r2SCAN on HSE06 geometries run on beta-Si3N4 in P6_3/m, O_i, charge +1, spin 1/2, about C1 symmetry, nucleus: N with 3 Si at 1.70 to 1.75 Å, 3.29 Å from the atom with the most spin finished: ¹⁴N quadrupole coupling constant e²qQ/h = -2.13 MHz, Voronoi spin population of the atom = 0.022 electrons
r2SCAN on HSE06 geometries run on wurtzite AlN in P63mc, O on N's site next to a vacancy of Al, charge -1, spin 1/2, about C1 symmetry, nucleus: N with 4 Al at 1.89 to 1.90 Å, 2.9 Å from the atom with the most spin finished: ¹⁴N quadrupole coupling constant e²qQ/h = -0.07 MHz, Voronoi spin population of the atom = 0.043 electrons